First-principles data

Pb₄SnSSe₄ [R3m, No. 160] by HSE => E_f -0.55 eV per atom
NbPd2 [Cmcm] by GGA-PBEsol => E_f -0.42 eV per atom
PbTa₂O₆ [C2/m, No. 12] by rVV10 (remark: doubtful: it includes the strain energy of another functional's geometry) => E_f -2.70 eV per atom
TlCl [Cmcm, No. 63] by PET-OMat-S (machine-learned potential) (remark: doubtful: it includes the strain energy of another functional's geometry) => E_f -1.13 eV per atom [observed: TlCl (Pm-3m): formation enthalpy = -204.9 kJ/mol (298 K)]
AgAuBr₃Cl [Cc, No. 9] by rVV10 => E_f -0.50 eV per atom
Y₂Ag₂Ga [Cmmm, No. 65] by LDA (remark: doubtful: it includes the strain energy of another functional's geometry) => E_f -0.40 eV per atom
TiWGeSi₃ [C2, No. 5] by r²SCAN => E_f -0.30 eV per atom
TaNb₂N₃ [P4/mmm, No. 123] by MS1 => E_f -0.61 eV per atom
V₃Mo₃Pd₂ [R32, No. 155] by HSE => E_f -0.03 eV per atom
Ta₂CN [P3m1, No. 156] by LDA => E_f -0.63 eV per atom
SrThF₆ [R3̄, No. 148] by SG4 => E_f -3.93 eV per atom
ZrInSe [P4/nmm, No. 129] by GGA-PBEsol => E_f -0.81 eV per atom